Calculated properties

r2SCAN+rVV10 predicts that the reaction Si-N + NH3 → Si-NH2 + H-N of one molecule with one Si-N bond in amorphous Si3N4 (at one 1.65 Å bond picked for a low transition state and for a low product, with the attacked Si bonded to 4 N, and the leaving N to 3 Si at angles of 118° and 132° to the bond) (remark: this method missed its lab check on reaction energies; a learned potential made the glass; the attacked bond doesn't fully break) has a change in Gibbs free energy on reaction at 1 bar per gaseous species and 25 °C of 0.33 eV, a change in Gibbs free energy on reaction at 1 bar per gaseous species and 400 °C of 0.99 eV and a change in Gibbs free energy on reaction at 1 bar per gaseous species and 900 °C of 1.84 eV.
r2SCAN+rVV10 predicts that the reaction Si-O + NH3 → Si-NH2 + H-O of one molecule with one Si-O bond in amorphous-phase Si2N2O (at one 1.67 Å bond picked for a low product, with the attacked Si bonded to 2 O and 2 N, and the leaving O to 2 Si at an angle of 89° to the bond) (remark: this method missed its lab check on reaction energies; a learned potential made the glass; other bonds change too) has a change in Gibbs free energy on reaction at 1 bar per gaseous species and 25 °C of 0.57 eV, a change in Gibbs free energy on reaction at 1 bar per gaseous species and 400 °C of 1.22 eV and a change in Gibbs free energy on reaction at 1 bar per gaseous species and 900 °C of 2.04 eV.